Calculated properties

At the r2SCAN+rVV10 level, CuAlSn2O6 (C2/m) shows a crystal density of 6.21 g cm⁻³, an energy relative to the most stable decomposition products of 57 meV per atom and a cohesive energy of 5.24 eV/atom.
At the r²SCAN level, MnAl2VS5 (manganese aluminum vanadium sulfide) (Pm) shows a crystal density of 2.99 g cm⁻³, an energy relative to the most stable decomposition products of 33 meV per atom and a cohesive energy of 4.54 eV/atom.